* Pd₂RhSe₂ [Ibam, no. 72]: r²SCAN L* value 80, a* -1, yellowness (b*) 3, C* value in CIELAB color space 3
* CaNi6As4 [P-6m2]: r²SCAN L* value 73, a* -1, yellowness (b*) 4, C* value in CIELAB color space 4
* La₅As₄Te [C2/m, no. 12]: r2SCAN+rVV10 L* value 64, a* 2, yellowness (b*) 1, C* value in CIELAB color space 2
* La2RhZn5 [Cmcm]: r²SCAN L* value 82, a* 2, yellowness (b*) 4, C* value in CIELAB color space 4
* LaPd₂Cu₃ [P6/mmm, no. 191]: r²SCAN L* value 80, a* 0.00, yellowness (b*) 3, C* value in CIELAB color space 3
* Mo₄ZnGaC₂ [P6̄m2, no. 187]: r²SCAN L* value 74, a* 2, yellowness (b*) 0.00, C* value in CIELAB color space 2
* Ti₂Nb₂VB₆ [Cmmm, no. 65]: r²SCAN L* value 74, a* 3, yellowness (b*) 2, C* value in CIELAB color space 4
* Ba2Au6SnSi [R-3m]: r²SCAN L* value 81, a* -1, yellowness (b*) 5, C* value in CIELAB color space 5
* AgZn₄Ga₃ [C2/m, no. 12]: r²SCAN L* value 92, a* 1, yellowness (b*) 0.00, C* value in CIELAB color space 1
* Y₂AgGa₈ [P4/mmm, no. 123]: r²SCAN L* value 87, a* -1, yellowness (b*) 0.00, C* value in CIELAB color space 1
* Hf4SiC2 [Cmcm]: r²SCAN L* value 71, a* 0.00, yellowness (b*) -1, C* value in CIELAB color space 1
* LaRh2Al2 [P4/nmm]: r²SCAN L* value 79, a* -2, yellowness (b*) -2, C* value in CIELAB color space 3
* HfZr₂InB [P4/mmm, no. 123]: r²SCAN L* value 76, a* 3, yellowness (b*) -11, C* value in CIELAB color space 12
* Sc4Pt2ZnGa [R-3m]: r²SCAN L* value 63, a* 4, yellowness (b*) -4, C* value in CIELAB color space 6
* Ba₂CuIO₆ [I4/mmm, no. 139]: r²SCAN L* value 51, a* -4, yellowness (b*) 25, C* value in CIELAB color space 25
* Pd₅AuSb [P4/mmm, no. 123]: r²SCAN L* value 80, a* 4, yellowness (b*) 1, C* value in CIELAB color space 4